We ran DFT-HSE06 on hexagonal Mn4GaC2As (P-6m2) (remark: doubtful: it includes the strain energy of another functional's geometry) and found that its formation energy is 0.3 eV per atom. We ran r2SCAN+D3(BJ) on an atomically thin sheet of monoclinic TiMo2S3Se3 (Cm) (2 layers) (remark: doubtful) and found that its ionization potential is 6.0 eV. We ran DFT-HSE06 on MgIn2Te4 (Ama2) and found that its formation energy is -0.6 eV per atom. When the (10-10) surface of RbKNaSb (P-3m1) (14.6 Å film) is calculated with r2SCAN+SOC (remark: doubtful: it includes the strain energy of another functional's geometry), the surface energy is 0.5 J/m².